HSE06 predicts that TiTa₂Ru₆Al₃ (space group P3̄m1) has a heat of formation of -1.0 eV/atom.